{"compound": "amorphous ternary oxide containing indium and gallium in a mole ratio of 2 to 1", "system": "nearest metal to an H on metal at interstitial H (charge -1)", "method": "r2SCAN ΔSCF", "remark": "not checked against measurements; a learned potential made the glass; some sites include a lasting rearrangement of the glass; most sites probably have a lower form", "1σ spread of the In 3d core-level binding-energy shift over 6 sites where that atom is In [eV]": 0.40}
{"compound": "amorphous Si₃N₄ with areal densities of 4.3 × 10¹⁴ NH₂/cm² and 4.3 × 10¹⁴ NH/cm²", "system": "reacted SiHMe3 (split into C3H9Si (on N) and H (on Si)), coverage 0.86 per nm²", "method": "r2SCAN on r2SCAN+rVV10 geometries", "remark": "one small patch, and a learned potential made the glass; the surface is metastable, as it has a lower form; other products may be lower", "vacuum level with the adsorbate relative to that of the adsorbate-free surface [eV]": 0.16}
{"compound": "gaseous PtMe3(OH)", "system": "name: hydroxotrimethylplatinum", "method": "ωB97M-V//ωB97X-D3(BJ)", "change in cation energy upon geometry optimization from the neutral structure (cation rearranges) [eV]": -1.11, "energy change of the anion on relaxation from the neutral geometry (anion consists of weakly bound fragments) [eV]": -1.38}
{"compound": "reaction CH3C* → CH3* + C* on Si-terminated hexagonal MoSi2(10-11)", "method": "r2SCAN+rVV10//rev-vdW-DF2", "remark": "not checked against measurements", "ΔE_rxn (species adsorbed separately) [eV]": -0.19}
{"compound": "the gas-phase dissociative ionization e⁻ + RuMe2 → RuMe + CH3⁺ + 2 e⁻", "method": "ωB97M-V//ωB97X-D3(BJ)", "remark": "not checked against measurements", "thermochemical onset at 0 K [eV]": 12.04}
{"compound": "interstitial O in amorphous InGaZnO4", "system": "at a site where it rests at charge 0 as a peroxide ion, with O bonded to Ga at 2.00 Å, Zn at 2.28 Å, and O bonded to Ga at 1.93 Å, Zn at 2.14 Å, In at 2.43 Å", "method": "HSE", "remark": "a learned potential made the glass; not checked against measurements, and a related check on crystals missed; a single hole may be bound too weakly; one site in one model; a lower form of another sort isn't counted", "charge-state transition level (0/1-) under the CBM [eV]": 0.15, "charge-state transition level (0/1-) referenced to the VBM [eV]": 2.20}
{"compound": "a-In–Ga–Zn–O with cation ratio In:Ga:Zn = 2:3:1", "system": "Zn atom (neighbours O at 1.99, 2.01, 2.03 and 2.10 Å; H at 1.86 Å; nearest metal Ga at 2.81 Å; 1.86 Å from the defect) at interstitial H (charge 0; as H on metal; nearest metals Zn at 1.9 Å, Zn at 1.9 Å, In at 2.8 Å, In at 3.0 Å and Ga at 3.2 Å)", "method": "LAK on r2SCAN geometries", "remark": "a learned potential made the glass; the isotropic part lacks core polarization; this form is never the stable one in HSE06", "A_iso(⁶⁷Zn) [MHz]": -27.3, "principal ⁶⁷Zn HFCC (smallest in magnitude) [MHz]": -15.4, "⁶⁷Zn hyperfine principal value (intermediate in magnitude) [MHz]": -24.4, "largest-magnitude ⁶⁷Zn A-tensor principal component [MHz]": -42.2}
{"compound": "the reaction RuH2(PF3)2* → RuH2(PF3)* + PF3* on Al-terminated RuAl(100)", "method": "harmonic transition-state theory on r2SCAN+rVV10//rev-vdW-DF2", "remark": "the same calculation in rev-vdW-DF2 missed its lab check on barriers", "200 °C forward rate constant, log10(k/s⁻¹)": -7.8, "300 °C forward rate constant, log10(k/s⁻¹)": -3.9, "400 °C forward rate constant, log10(k/s⁻¹)": -1.2}
{"compound": "clean Ru(0001) vs. amorphous HfO₂ with 6.7 OH/nm²", "system": "initial uptake of tetrakis(dimethylamido)hafnium after the inhibitor (dimethylamino)trimethylsilane (100 Pa; a full layer wherever it stays), precursor at 10 Pa", "method": "transition-state theory on r2SCAN+rVV10 (no better than guessing on published processes)", "remark": "this method missed its lab check on sticking probabilities; first steps on ideal surfaces, not a film's selectivity; one patch of a glass that a learned potential made; the limits are for a further step that takes 1 s or no time; this approach missed its lab check on selectivity; uptake on HfO2 is rough; uptake on Ru(0001) may be too high", "log10 uptake-rate ratio, Ru(0001) over HfO₂, at 150 °C (lower bound)": -7.5, "log10 uptake-rate ratio, Ru(0001) over HfO₂, at 250 °C (lower bound)": -5.9, "upper limit of log10 of the uptake rate on Ru(0001) over that on HfO₂ at 150 °C": 5.4, "upper limit of log10 of the uptake rate on Ru(0001) over that on HfO₂ at 250 °C": 4.7}
{"compound": "the reaction CH3N(CH3)CH2CHCH2* → N(CH3)2* + CH2CHCH2* on Al-terminated θ-CuAl2(001)", "method": "harmonic transition-state theory on r2SCAN+rVV10//rev-vdW-DF2", "remark": "the same calculation in rev-vdW-DF2 missed its lab check on barriers", "200 °C forward rate constant, log10(k/s⁻¹)": 3.7, "300 °C forward rate constant, log10(k/s⁻¹)": 5.5, "400 °C forward rate constant, log10(k/s⁻¹)": 6.8, "300 °C reverse rate constant per site at unit coverages, log10(k/s⁻¹)": -3.3, "log₁₀ of the surface reaction probability per collision from the gas phase at 300 °C": 0.0}
{"compound": "Sr-doped rock-salt MgO (8 Sr replacing Mg in 16 formula units)", "system": "one quasi-random cell, stress-free, space group P1", "method": "r2SCAN+rVV10", "remark": "not checked against measurements", "fraction of O character at the top of the valence band": 0.88, "fraction of Sr character at the top of the valence band": 0.11, "CBM Sr fraction": 0.42, "CBM O fraction": 0.35, "CBM Mg fraction": 0.23}
{"compound": "single C_Si defect 5.1 Å beneath the Si-terminated PtSi(011) surface", "system": "axes b < a < c, C relaxes off the site", "method": "RPBE on rescaled rev-vdW-DF2 geometries", "remark": "the same calculation in rev-vdW-DF2 missed its lab check on pure metals", "ΔE_sub for C replacing Si, with μ(C) = E(CH₄, gas) − 2 E(H₂, gas) and μ(Si) = E(solid Si) per atom [eV]": 5.02}
{"compound": "β-SiC", "system": "Y at the Si position (Y_Si), charge -1", "method": "HSE06 (partly with r2SCAN force constants) + T-matrix", "remark": "not checked against measurements; the defect's scattering is probably a little low; a weak resonance can come from the cell's size; from a small supercell, whose images affect the defect strongly", "frequency of resonant phonon scattering [THz]": 4.1}
{"compound": "a-In–Ga–Zn–O with cation ratio In:Ga:Zn = 3:2:1", "system": "O atom (neighbours In at 2.08 Å (which has 4 O), In at 2.10 Å (6 O), In at 2.11 Å (5 O), In at 2.23 Å (6 O); 2.82 Å from the defect) at an O vacancy (charge +2; the missing O was bonded to 4 In; nearest metals In at 2.4 Å, In at 2.6 Å, In at 2.6 Å, In at 2.7 Å and Ga at 3.8 Å)", "method": "LAK on r2SCAN geometries", "remark": "such values missed their lab check; a learned potential made the glass", "nuclear quadrupole coupling constant C_Q of ¹⁷O [MHz]": 1.91, "ηQ": 0.61}
{"compound": "gaseous SeOF4", "system": "name: tetrafluorooxoselenium", "method": "ωB97X-D3(BJ)", "distance between Se and O [Å]": 1.571, "shortest centre–ligand Se–F bond distance [Å]": 1.689, "longest centre–ligand distance r_max(Se–F) [Å]": 1.719, "smallest ∠(F–Se–F) [deg]": 85, "∠(F–Se–F)_max [deg]": 162, "smallest angle subtended at selenium by its fluorine and oxygen neighbours [deg]": 99}
{"compound": "H/Si(100)-(2×1) (1 ML, one H per dimer atom)", "system": "N atom (in C2H6N; bonded to 2 C, and to Si of the surface) of the adsorbed product of the step Si-H* + HfCp(NMe2)3 → Si-NMe2* + HfH(C5H5)(NMe2)2, coverage 0.85 per nm²", "method": "r2SCAN ΔSCF on r2SCAN+rVV10 geometries", "remark": "not checked against measurements; the product may have lower forms", "N 1s core-level shift (CLS) from the N site with 2 C and one Hf as bonded neighbors in gas-phase Hf(C5H5)(NMe2)3 [eV]": -0.14, "initial-state shift ΔE_init(N 1s) relative to N bonded to 2 C and Hf in a free CpHf(NMe2)3 molecule [eV]": 1.11, "final-state contribution to the N 1s core-level shift relative to N bonded to 2 C and Hf in gas-phase HfCp(NMe2)3 [eV]": -1.25}
{"compound": "amorphous ternary oxide containing indium and zinc in a mole ratio of 1 to 2", "system": "Zn atom (bonded to 4 O; 2.49 Å from the defect) at interstitial H (charge -1; as a hydroxyl; nearest metals Zn at 2.5 Å, Zn at 2.5 Å, Zn at 2.7 Å, In at 2.9 Å and Zn at 3.1 Å)", "method": "r²SCAN", "remark": "not checked against measurements; a learned potential made the glass; it may ionize in a larger cell; metals trap two of the electrons, and in HSE06 such forms are almost never as stable as charge +1; includes a lasting rearrangement of the glass; without the cell's charged background, about 0.2 eV higher per unit of positive charge; with the core hole its sign may differ", "initial-state contribution to the Zn 1s binding energy shift from the average over Zn atoms in the defect-free film [eV]": 0.29, "initial-state contribution to the Zn 1s binding energy shift, referenced to the same atom with no defect present [eV]": 0.19}
{"compound": "bare Mo(110) surface", "system": "full inhibitor layer of (diethylamino)trimethylsilane (bound by SiMe3(NEt2) → C4H10N* + SiC3H9*), 1.54 nm² cell, 1.3 molecules per nm²", "method": "optB88-vdW//r2SCAN+rVV10", "remark": "r2SCAN+rVV10 missed its lab check on layers' densities and losses", "average ΔE of reaction per molecule [eV]": -2.38, "ΔE_rxn for re-adsorbing the most weakly bound molecule [eV]": -2.36}
{"compound": "WSi₂", "space_group": "I4/mmm, tetragonal", "system": "suspended 0.48 nm diameter [110]-oriented nanowire, 6 atoms per repeat, as W2Si4", "method": "PBEsol on rescaled r2SCAN geometries", "remark": "this method missed its lab check on elements' work functions; partly reconstructed from the ideal cut; run without spin, though it may be magnetic", "work function [eV]": 4.48}
{"compound": "gaseous TaCl4(OSiMe3)", "system": "name: tetrachloro(trimethylsiloxo)tantalum", "method": "ωB97X-D3(BJ)", "maximum Cl-Ta-O angle [deg]": 114}
{"compound": "isolated system of one neutral argon atom and one neutral ruthenium atom", "system": "lowest electronic state found, the interaction energy over the bare nuclei's repulsion", "method": "scalar-relativistic r2SCAN", "remark": "not checked against measurements", "screening function at an interatomic distance of 0.6 Å": 0.0433, "screening function at an interatomic distance of 0.7 Å": 0.0307, "screening function at an interatomic distance of 0.8 Å": 0.0212, "screening function at an interatomic distance of 0.9 Å": 0.0144, "screening function at an interatomic distance of 1 Å": 0.0100, "screening function at an interatomic distance of 1.1 Å": 0.00706}
{"compound": "La2Rh7", "space_group": "R-3m", "system": "r2SCAN structure", "method": "HSE06 + Boltzmann transport with a constant relaxation time", "remark": "the same calculation in r2SCAN missed its lab check on Hall coefficients for a constant mean free path; so anisotropic that a polycrystal's value can lie far from the mean", "normal Hall coefficient at 295 K (low field along a, negative for n-type conduction) [×10⁻¹⁰ m³/C]": -0.714, "low-field ordinary Hall coefficient RH at 295 K for B ∥ c [×10⁻¹⁰ m³/C]": 1.45, "low-field ordinary Hall constant at 295 K, averaged over field directions (positive if hole-like) [×10⁻¹⁰ m³/C]": 0.008}
{"compound": "loss of one Cl atom from adsorbed SiCl₄ to the Cu(111) surface, leaving SiCl₃* and Cl*", "method": "harmonic transition-state theory on rev-vdW-DF2", "remark": "this method missed its lab check on barriers", "200 °C forward rate constant, log10(k/s⁻¹)": 4.7, "300 °C forward rate constant, log10(k/s⁻¹)": 6.1, "400 °C forward rate constant, log10(k/s⁻¹)": 7.2, "300 °C reverse rate constant per site at unit coverages, log10(k/s⁻¹)": -0.4, "log₁₀ of the surface reaction probability per collision from the gas phase at 300 °C": -6.5}
{"compound": "bare Ru(0001) surface", "system": "reaction Ru(dmpd)2 → C14H21Ru* + H* (by C-H scission; Ru(dmpd)2 = bis(2,4-dimethylpentadienyl)ruthenium) at a full inhibitor layer of aniline (bound by aniline → C6H6N* + ½ H2; 1.9 per nm²), 1.57 nm² cell, gas at 10 Pa", "method": "transition-state theory on optB88-vdW//r2SCAN+rVV10", "remark": "not checked against measurements; assumes that the H is carried off; with estimated vibrations", "log₁₀ of the net reaction rate per surface site (s⁻¹) at 150 °C, side reactions ignored": -0.9, "log₁₀ of the net reaction rate per surface site (s⁻¹) at 250 °C, side reactions ignored": -1.3, "log₁₀ of the net reaction rate per surface site (s⁻¹) at 350 °C, side reactions ignored": -1.5}